Simulation summary

missing oxygen atom in a low-density amorphous InGaZnO4 network of 5.53 g/cm³, mean of the samples; r2SCAN meta-GGA (remark: a learned potential made the glass; not checked against measurements; the RPA puts such levels lower in energy); +2/0 transition level depth below the conduction band edge, from the global-minimum site of each charge state: -0.21 eV